crystal; space group; theory; smallest centre-to-centre separation of a waveguide pair at λ = 633 nm [nm]
monoclinic SrLaNb2O3N3; Pm, no. 6; MPB, on r2SCAN with the gap of HSE06; 571